Simulation summary

InN [P63/mmc] by r2SCAN meta-GGA -> total energy with respect to the R3m structure 348.5 meV atom⁻¹
Cu3VSSe3 [R3m, rhombohedral] by HSE12s -> calculated E_g^dir 2.211 eV, directional harmonic mean hole mass ⟨1/m_h*⟩⁻¹ 0.600 m_0, G_H 19.12 GPa, isotropic Young's modulus in the Voigt–Reuss–Hill (VRH) scheme 47.73 GPa, C11 55.57 GPa, C12 17.16 GPa
Hf5TaAg2 [P-4m2, tetragonal], -2.4% uniaxial deformation along [001] by r2SCAN meta-GGA -> average lateral strain 0.574 %
Bi2TeO6 [Cmce, orthorhombic], -1% uniaxial deformation along [010] by DFT (PBEsol) -> average volume per atom 13 Å³ per atom
AgTiSnS4 [Imma, orthorhombic], -2% uniaxial deformation along [001] by DFT (PBEsol) -> density of states within about 0.4 eV of the Fermi energy 0.327 states/eV per atom, energy relative to the unstrained structure 1.439 meV atom⁻¹, uniaxial tensile stress (negative in compression) -1.058 GPa
CuPt [Pmma, orthorhombic] by TM (remark: doubtful) -> mean Fermi velocity ⟨v_F⟩ 3.386 10⁵ m/s
Ti4GaSn [P-6m2], +0.5% biaxial strain in the (0001) plane by DFT (PBEsol) -> average volume per atom 17 Å³ per atom
tetragonal strontium molybdate(IV) by vdW-DF2 -> spectral reflectance at 589 nm 59.40 %, optical constant n at 589 nm 0.207, 589 nm extinction coefficient 0.763, optical constant n at 193 nm 2.143, 193 nm extinction coefficient 0.757
Sc3Fe2Au [P4/mmm, tetragonal] by HSE06 hybrid DFT -> ΔE_f -0.1 eV per atom
Ca2MgSO6 [Fm-3m, cubic] by SevenNet-0 (machine-learned potential) -> softest optical mode frequency at q = 0 (negative if unstable) -176.2 cm⁻¹
CaB2Se4 [I4/m, tetragonal], in the CaB2S4 lattice by MS2 -> directional harmonic mean hole mass ⟨1/m_h*⟩⁻¹ 0.670 m_0
Al5Ga3N8 [C222, orthorhombic], -1.5% uniaxial deformation along [100] by r2SCAN meta-GGA -> calculated E_g^dir 2.886 eV
CsMg4PAs2 [P4/mmm, tetragonal] by DFT (PBEsol) -> electron band mass 0.33 m_0
InSeCl7 [P1] by HSE06+D3 -> calculated band gap 4.3 eV
BaFeCoP2 [F222, orthorhombic] by SevenNet-l3i5 (machine-learned potential) -> ΔE_f -0.9 eV per atom
LuSbO4 [I41/amd, tetragonal] by PET-MAD-S 1.6+D3(BJ) (machine-learned potential) -> average volume per atom 14 Å³ per atom
AgC2N3 [Pnma], +3% biaxial strain in the (001) plane by r2SCAN meta-GGA -> energy relative to the unstrained structure 1.388 meV atom⁻¹, mean in-plane normal stress in the tension-positive convention 0.803 GPa
Hf2B3C [Imm2, orthorhombic] by LAK -> density of states within about 0.2 eV of the Fermi energy 0.268 states/eV per atom
V5S2Se4Te4 [P3m1, trigonal], in the Sn5S2Se4Te4 lattice by rev-vdW-DF2 -> net magnetic moment μ 0.4 Bohr magnetons per atom
TaReTe4 [Pmmn, orthorhombic] by rev-vdW-DF2 -> crystallographic density D_x 9.413 g cm⁻³, mean nearest-neighbor separation 2.726 angstrom, cell parameter a 3.571 angstrom, unit-cell edge length b 14.09 angstrom, lattice constant c 6.154 angstrom, mean Ta-site bond distance (CN = 10) 3.080 angstrom
Al3RhCo4Ir4 [P2/m] by HSE06 hybrid DFT -> density of states within about 0.4 eV of the Fermi energy 0.327 states/eV per atom, spin polarisation of the electronic states near the Fermi level -26.50 %, largest on-site spin moment 2.371 μB
Nb7Co6 μ phase, P = 16 GPa by r2SCAN meta-GGA -> density of states within about 0.4 eV of the Fermi energy 0.924 states/eV per atom
PbBi2O6 [P-31m, trigonal] by PBEsol+U -> directional harmonic mean hole mass ⟨1/m_h*⟩⁻¹ 0.605 m_0
RhLi7 [Fm-3m], +1.12% shear strain between [001] and [110] by SCAN+rVV10 -> density of states within about 0.2 eV of the Fermi energy 0.377 states/eV per atom, energy relative to the unstrained structure 0.983 meV atom⁻¹, shear component of the stress tensor 0.276 GPa
In2AlN2As [P3m1, trigonal], +1% isotropic strain within the (0001) plane by r2SCAN meta-GGA -> (0001) out-of-plane strain -0.657 %
AgCuIn2S4 [Fmm2] by r2SCAN meta-GGA -> average volume per atom 23 Å³ per atom
Bi4Zr3O12 [I4/mmm, tetragonal] by HSE06+D3(BJ) -> calculated band gap 2.2 eV
Ag3Pd2Sn [C2, monoclinic], P = 7.5 GPa by DFT (PBEsol) -> density of states within about 0.2 eV of the Fermi energy 0.331 states/eV per atom
PtSc2SnO6 [R3, rhombohedral] by MACE-MPA-0 (machine-learned potential) -> C11 -770.3 GPa, C12 1142 GPa, C13 124.2 GPa, C33 203.0 GPa, C44 -3021 GPa
TaNbMo8 [P4/m, tetragonal] by r2SCAN meta-GGA -> average volume per atom 16 Å³ per atom
UCo2Ni2In [C2221, orthorhombic] by DFT (PBEsol) -> density of states within about 0.4 eV of the Fermi energy 1.156 states/eV per atom, total energy with respect to the Imm2-ordered phase -5.293 meV atom⁻¹
K2PbI4 [Imma, orthorhombic] by PET-OMat-S (machine-learned potential) -> softest optical mode frequency at q = 0 (negative if unstable) -72.74 cm⁻¹